DFT results

crystal & symmetry & case & method & result \\
\hline
CdI2-type SiS2 & P-3m1 & - & HSE06+D3 & calculated minimum direct band gap 2.913 eV; hole conductivity effective mass (directional harmonic mean) 0.454 m_0 \\
Pb$_{3}$Hg$_{2}$Se$_{5}$ & R$\bar{3}$m & - & MACE-MPA-0 (machine-learned potential) & E$_{f}$ -0.4 eV/atom \\
neptunium(III) chloride (NpCl$_{3}$) & P6$_{3}$/m & uniaxially strained by +1% along [0001] & DFT (PBEsol) & maximum site-projected spin moment 3.932 μ_B; strain energy per atom 0.294 meV atom⁻¹; applied uniaxial stress (σ > 0 for tension) 0.421 GPa \\
ordered Cs$_{0.5}$Rb$_{1.5}$Cd$_{2}$OTe$_{2}$ & P1 & - & rSCAN & calculated E$_{g}$ 1.9 eV \\
Mo2VSe2Te4 & P3m1 & +1% biaxial strain in the (0001) plane & vdW-DF2 & maximum site-projected spin moment 1.209 μ_B; strain energy per atom 1.914 meV atom⁻¹; average in-plane stress (σ$_{xx}$ + σ$_{yy}$)/2 (tensile > 0) 1.020 GPa \\
CsBe4As3 & P4/mmm & +3% uniaxial strain along [001], other dimensions held & hybrid DFT (HSE06) & conduction-band effective mass 0.36 m_0 \\
AlSiO$_{3}$ & P$\bar{3}$1m & +0.5% (0001) biaxial strain & PET-MAD-S 1.6 (machine-learned potential) & strain energy per atom 0.715 meV atom⁻¹; average in-plane stress (σ$_{xx}$ + σ$_{yy}$)/2 (tensile > 0) 2.123 GPa \\
Zn$_{3}$InAlTe$_{6}$ & R3 & - & hybrid DFT (HSE06) & calculated E$_{g}$ 1.9 eV \\
CaMgPb$_{2}$P$_{4}$ & I$\bar{4}$ & - & DD-RSH-CAM & calculated E$_{g}$ 1.0 eV \\
Cd$_{5}$Pb$_{2}$Se$_{7}$ & R3m & - & DFT (r2SCAN) & hole conductivity effective mass (directional harmonic mean) 1.395 m_0 \\
MgGa$_{2}$Se$_{2}$S$_{2}$ & C2 & - & hybrid DFT (HSE06) & calculated minimum direct band gap 2.658 eV \\
lutetium sesquitelluride (Lu$_{2}$Te$_{3}$) & R$\bar{3}$m & - & r2SCAN+D3(BJ) & mean atomic volume 35 Å3/atom \\